DFT results

Tl2BaCa(PO4)2 (P-3m1) by HSE06 hybrid DFT -> computed bandgap energy 5.08 eV